Sb at the Te position (Sb$_{\mathrm{Te}}$) in Cu$_2$Se$_2$SiTe$_2$Zn (space group C2) (sublattice concentration 1/12) was studied in DFT-LDA (remark: doubtful: it includes the strain energy of another functional's geometry), where its energy of substitution equals 0.88 eV. Ni at the Rh position (Ni$_{\mathrm{Rh}}$) (next to 4 Rh, 8 Ti and 2 V) in Rh$_5$Ti$_6$V (space group C2/m) (sublattice concentration 1/15) was studied in r²SCAN, where its energy of substitution equals 1.11 eV. Within HSE, Ni at the Si position (Ni$_{\mathrm{Si}}$) in cadmium silicon diphosphide chalcopyrite (sublattice concentration 1/8) (remark: doubtful: it includes the strain energy of another functional's geometry) is found to have an energy of substitution of 2.56 eV. Be at the Si position (Be$_{\mathrm{Si}}$) in silicon dioxide (SiO$_2$) (space group P6$_3$22) (sublattice concentration 1/12) was studied in HSE (remark: doubtful: the cell's symmetry or starting geometry may have kept it from a lower structure), where its energy of substitution equals 7.33 eV. Au at the Ni position (Au$_{\mathrm{Ni}}$) (next to 11 Ni and 1 Ta) in Ni$_8$Ta (space group I4/mmm) (sublattice concentration 1/24) was studied in r²SCAN, where its energy of substitution equals 0.51 eV. P at the S position (P$_{\mathrm{S}}$) (site 3 of 3) in Cd$_6$S$_5$Se (space group P2/m) (sublattice concentration 1/10) was studied in GAM (remark: doubtful: it includes the strain energy of another functional's geometry), where its energy of substitution equals 2.35 eV. Within N12, As at the P position (As$_{\mathrm{P}}$) (site 3 of 3) in Al$_4$InP$_3$Sb$_2$ (space group Cm) (sublattice concentration 1/9) is found to have an energy of substitution of 0.25 eV. Within GGA-PBEsol, Fe substituting for Hf in cotunnite HfO2 (space group Pnma) (1 in 8) (remark: doubtful: two programs disagree under PBEsol) is found to have an energy of substitution of 8.24 eV. Zr at the Y position (Zr$_{\mathrm{Y}}$) (next to 3 Bi, 2 Ga and 10 Y) in Bi$_3$Ga$_3$Y$_{10}$ (space group P-62m) (sublattice concentration 1/20) was studied in r²SCAN+SOC (remark: doubtful: it includes the strain energy of another functional's geometry), where its energy of substitution equals 0.93 eV. Within HSE, P at the Se position (P$_{\mathrm{Se}}$) (next to 6 Pb) in Pb$_4$S$_3$Se$_2$Sn (space group Cm) (sublattice concentration 1/6) is found to have an energy of substitution of 1.95 eV. Within r²SCAN+SOC, vanadium at the Nb position (site 3 of 6) in Nb$_{14}$PtW (space group Cmmm) (sublattice concentration 1/28) (remark: doubtful: it includes the strain energy of another functional's geometry) is found to have an energy of substitution of 0.30 eV. Within r²SCAN, Mn at the Nb position (Mn$_{\mathrm{Nb}}$) in C$_4$CrNbTa$_2$ (space group R3m) (sublattice concentration 1/4) is found to have an energy of substitution of 2.13 eV. Within GGA-PBEsol, Cl at the S position (Cl$_{\mathrm{S}}$) in AlCuSTe (space group I2$_1$2$_1$2$_1$) (sublattice concentration 1/8) is found to have an energy of substitution of 1.37 eV. Ge at the Pd position (Ge$_{\mathrm{Pd}}$) in MnP-type palladium monosilicide (sublattice concentration 1/16) was studied in GGA-PBEsol, where its energy of substitution equals 3.07 eV. Within MACE-MPA-0 (machine-learned potential), Ge at the Si position (Ge$_{\mathrm{Si}}$) in CoMn$_2$Si (space group Pmmm) (sublattice concentration 1/8) is found to have an energy of substitution of 0.99 eV. N at the C position (N$_{\mathrm{C}}$) in cubic niobium(IV) carbide (sublattice concentration 1/27) was studied in GGA-PBEsol (remark: doubtful), where its energy of substitution equals -1.28 eV. Within SevenNet-0 (machine-learned potential), Mg at the Au position (Mg$_{\mathrm{Au}}$) in Au$_2$Ti (space group I4/mmm) (sublattice concentration 1/18) is found to have an energy of substitution of 0.20 eV. Within r²SCAN, Br substituting for Te (site 2 of 2) in In4SbTe3 (space group I4/mmm) (1 in 12) is found to have an energy of substitution of -0.51 eV. Within GGA-PBEsol, Sb at the Se position (Sb$_{\mathrm{Se}}$) (next to 4 Hg) in Hg$_2$Mg$_3$Se$_5$ (space group I-4m2) (sublattice concentration 1/25) is found to have an energy of substitution of 1.42 eV. Within GGA-PBEsol, Mo at the vanadium position (Mo$_{\mathrm{V}}$) (site 1 of 4) in F$_3$O$_3$V$_2$ (space group P1) (sublattice concentration 1/12) (remark: doubtful: two programs disagree under PBEsol) is found to have an energy of substitution of 1.60 eV. Within r²SCAN, Si substituting for Ga (7-fold site) in Ca3Ni3Ga8 (space group P-1) (1 in 16) is found to have an energy of substitution of 0.17 eV. Al at the Zn position (Al$_{\mathrm{Zn}}$) in Ca$_2$O$_4$SrZn (space group Cmcm) (sublattice concentration 1/4) was studied in optPBE-vdW (remark: doubtful: it includes the strain energy of another functional's geometry), where its energy of substitution equals -1.77 eV. Sb substituting for Se in PbB2Se4 (space group I422) (1 in 16) was studied in r²SCAN+rVV10, where its energy of substitution equals 2.40 eV. Si at the Ga position (Si$_{\mathrm{Ga}}$) in Ga$_2$Sc$_5$Te (space group Fmmm) (sublattice concentration 1/8) was studied in TM (remark: doubtful: it includes the strain energy of another functional's geometry), where its energy of substitution equals -0.59 eV.